formula & space group & case & functional & remark & surface energy [J/m²] & expt. \\
\hline
hcp Sc & P63/mmc & (20-21) surface & DFT-r2SCAN & - & 1.31 & - \\
In2TeS2 & Cc & (100) facet & r²SCAN+rVV10 & perhaps lowered by a distortion & 0.45 & - \\
TiPrSbO6 & P312 & (11-22) facet & DFT-r2SCAN & - & 1.08 & - \\
Nb2B & I4/mcm & (332) facet & DFT-r2SCAN & - & 3.01 & - \\
tetragonal Ta & P42/mnm & (111) facet & DFT-PBEsol & - & 2.86 & Ta (Im-3m): mean surface energy = 2.5 J/m² (solid-vapor, at the melting point) \\
Ge2AsS2 & C2/m & (401) facet & r²SCAN+D4 & perhaps lowered by a distortion & 0.17 & - \\
Tl5Mg7 & Cmmm & (112) facet & r²SCAN+rVV10 & - & 0.64 & - \\
BeNi3Ti2 & P63/mmc & (20-23) facet & DFT-r2SCAN & - & 2.38 & - \\
AlB2-type TaB2 & P6/mmm & (11-22) facet & DFT-r2SCAN & - & 1.70 & - \\
GdFeO3-type AlErO3 & - & (121) facet & DFT-r2SCAN & - & 1.75 & - \\
Nb4TiC4 & C2/m & (101) facet & DFT-r2SCAN & - & 2.12 & - \\
PtCaSi & P213 & (210) facet & DFT-r2SCAN & - & 1.26 & - \\
PbEu3O & Pm-3m & (221) facet & DFT-r2SCAN & - & 0.86 & - \\
SnMgTl2S4 & I-42m & (110) facet & DFT-r2SCAN & - & 0.14 & - \\
Al2FeZr6 & P-62m & (21-30) facet, no spin & DFT-PBEsol & - & 1.86 & - \\
Sr2GaSbO6 & I4/m & (121) surface & r²SCAN+rVV10 & may be polar & 1.60 & - \\
Pt3Ni2Sr & P6/mmm & (20-21) facet & DFT-r2SCAN & - & 1.62 & - \\
In5As3S3 & Pmm2 & (121) surface & DFT-r2SCAN & - & 0.53 & - \\
Zn16Hg7Mg8SrS32 & P-42m & (110) facet & DFT-r2SCAN & - & 0.47 & - \\
LiLaC2O6 & C2/c & (10-1) facet & r²SCAN+rVV10 & - & 0.62 & - \\
Hf2SnN MAX phase & P63/mmc & (20-21) surface & DFT-r2SCAN & - & 1.40 & - \\
YbCl2 & Pbca & (011) facet & DFT-r2SCAN & - & 0.42 & - \\
V2SmK2RbO8 & P-3m1 & (01-12) facet & DFT-r2SCAN & - & 0.52 & - \\
YNaS4 & P4/nbm & (001) facet & r²SCAN+rVV10 & - & 0.54 & - \\